{"formula": "LiCaP", "sg": "P4/nmm", "xc": "an optimally tuned hybrid (PBE-based)", "computed Eg^dir − Eg (optimally tuned hybrid) [eV]": 0.08, "tuned short-range exact-exchange mixing parameter [%]": 26.3, "spatial spread of the Wannier orbital on which the hybrid functional is tuned [Å²]": 3.07}
{"formula": "Fe2Rh3Si", "sg": "P4/mmm", "xc": "r2SCAN meta-GGA", "remark": "the magnetic order is undecided", "magnetization M [μB per atom]": 1.37}
{"formula": "V4Si", "sg": "Cmmm", "xc": "r2SCAN meta-GGA", "cell volume per atom [Å3/atom]": 13.0}
{"formula": "Y3RuSb6", "sg": "P21/c", "xc": "r²SCAN+rVV10", "cell volume per atom [Å3/atom]": 26.9}
{"formula": "TiGaSn", "sg": "P4/nmm", "xc": "r2SCAN meta-GGA", "computed Eg [eV]": 0.00}
{"formula": "cristobalite-type boron phosphate", "xc": "diffusion Monte Carlo on cohesion (with LDA's fixed nodes, against r²SCAN)", "cohesive energy correction ΔE_coh from diffusion quantum Monte Carlo [eV/atom]": -0.02}
{"formula": "spinel nickel germanate", "xc": "r²SCAN+U, by a search for non-collinear orders", "net moment μ_net with unconstrained spin directions [μB per formula unit]": 0.00}
{"formula": "Zr2SnO6", "sg": "P21/c", "xc": "r²SCAN+rVV10", "cell volume per atom [Å3/atom]": 12.0}